Calculated properties

Formula  Space group  System  Functional  Result
Bi1 C2 Y4  Cmcm  -  r²SCAN  net magnetic moment 0.00 μB/atom
hexagonal LaCl3  P63/m  electrons  HSE06 with spin–orbit coupling  Seebeck coefficient at 900 K (doping 1e+18 per cm³) -690 μV/K; Seebeck coefficient at 900 K (doping 1e+19 per cm³) -492 μV/K; Seebeck coefficient at 900 K (doping 1e+20 per cm³) -298 μV/K; Seebeck coefficient at 900 K (doping 1e+21 per cm³) -138 μV/K
pyrite platinum diphosphide  -  vacant P site  DD-RSH-CAM  transition level above valence band (+1/0) 0.30 eV; transition level below conduction band (+1/0) 1.09 eV; transition level above valence band (0/-1) 0.60 eV; transition level below conduction band (0/-1) 0.79 eV; transition level above valence band (-1/-2) 0.90 eV; transition level below conduction band (-1/-2) 0.48 eV
Au3 Cl4 Cs8  C2/m  -  r2SCAN+rVV10  net magnetic moment 0.00 μB/atom
K2 O8 Pd1 S2  P-1  calculated at 300 K  r²SCAN  median lifetime (heat carriers along the best direction) 3.2 ps
Cu4 In2 Mn1 Sc1  P4/mmm  -  r2SCAN with spin–orbit coupling  orbital moments (spins along c, Sc) -0.001 μB; orbital moments (spins along c, Mn) 0.010 μB; orbital moments (spins along a, Sc) -0.002 μB; orbital moments (spins along a, Mn) 0.010 μB
barium titanium oxide (BaTiO3)  C222_1  negative charge carriers (e⁻)  r2SCAN with spin–orbit coupling  highest power factor over relaxation time (with a coefficient of at least 100 microvolt per K, 300 K) 3.4 ×10¹⁰ W/(m K² s)
Cu1 In1 Mg1 Te3  Cm  -  GW (G0W0 from r2SCAN)  calculated band gap 1.54 eV
Cu1 La3 S7 Sn1  P6_3  -  r2SCAN with spin–orbit coupling  undoped Seebeck coefficient (900 K) -693 μV/K
Ba2 In1 Ni1  Cm  -  r2SCAN+rVV10  field gradient Vzz (Ni) 3.54 ×10²¹ V/m²; field gradient's asymmetry (Ni) 0.53; quadrupole coupling size (Ni) 13.9 MHz; highest NQR line (Ni) 7.25 MHz; field gradient Vzz (In) -10.0 ×10²¹ V/m²; field gradient's asymmetry (In) 0.99
Rb3Fe2H9  P63/mmc  -  HSE06  calculated band gap 2.98 eV
Cd2 O1 Se1  I-42d  Cd antisite on the Se site, at the allowed chemical potentials that minimize its formation energy  r2SCAN with HSE06 band edges  formation energy with Fermi level in mid gap -0.33 eV
La2Rh4IrB4  Fmmm  -  r²SCAN  field gradient Vzz (Ir) 20.2 ×10²¹ V/m²; field gradient's asymmetry (Ir) 0.91
Au2 Ba5 Zn5  C2/m  -  r²SCAN  field gradient Vzz (Au) 25.5 ×10²¹ V/m²; field gradient's asymmetry (Au) 0.48; quadrupole coupling size (Au) 338 MHz; highest NQR line (Au) 175 MHz
K(110) on Mo2C(101) (ζ-Fe2N structure)  -  -  r2SCAN+rVV10  work of separation 1.00 J/m²; work of adhesion (at most twice the metal's surface energy) 0.27 J/m²; contact angle 0 degrees
eta′-Cu6Sn5  -  neutral vacant Sn site, Wyckoff 4e, x = 0, y = 0.8, z = 0.25, tin-rich growth conditions  r²SCAN  unrelaxed formation energy 1.20 eV